DFT results

Crystal  Space group  Functional  Result  measured
MAX-phase Ti2AlN  -  PBE0  Debye temperature 777 K  Debye temperature = 692 K (211 MAX phase, calorimetric)
AgAlTe2  I-42d  BEEF-vdW  energy of formation -0.35 eV per atom  -